compound & space group & method & G [GPa] & Young's modulus E [GPa] & experiment \\
\hline
Fe$_2$Be & I4/mcm & DFT (r2SCAN) & 116 & 278 & - \\
Cu3BSe4 & I-42m & DFT (r2SCAN) & 29 & 78 & - \\
Hf$_2$ZrIrN & Cmcm & r²SCAN+rVV10 & 94 & 245 & - \\
Cu$_2$ZnSiSe$_2$S$_2$ & P1 & DFT (r2SCAN) & 35 & 91 & - \\
Ag$_2$HgGeSeS$_3$ & P1 & r²SCAN+rVV10 & 15 & 40 & - \\
LaBN2 & R-3c & DFT (r2SCAN) & 55 & 147 & - \\
Sc$_3$O & P6$_3$22 & DFT (PBEsol) & 52 & 131 & - \\
Sc$_2$FeSi$_2$ & C2/m & DFT (r2SCAN) & 79 & 191 & - \\
In$_2$MoO$_6$ & P321 & r²SCAN+rVV10 & 60 & 161 & - \\
NaGdMgWO6 & P21 & DFT (r2SCAN) & 76 & 193 & - \\
Ca3MoO6 & R-3 & DFT (r2SCAN) & 51 & 135 & - \\
Rb$_4$In$_2$Te$_5$ & P-1 & r²SCAN+rVV10 & 5 & 14 & - \\
Mg$_8$V$_5$O$_{16}$ & P1 & r²SCAN+U & 87 & 221 & - \\
Re$_2$N & P6$_3$/mmc & DFT (r2SCAN) & 209 & 538 & - \\
CaNiBN & P4/nmm & DFT (PBEsol) & 80 & 201 & - \\
orthorhombic bismuth(III) selenide & Pnma & r²SCAN+rVV10 & 14 & 36 & Bi2Se3 (R-3m): Young's modulus = 58.6 GPa (thin film on sapphire, approximate value) \\